| Formula | Space group | Theory | Volume [Å³ per atom] |
|---|---|---|---|
| tetragonal ScIrRh2 | P4/mmm | DFT-LDA | 14 |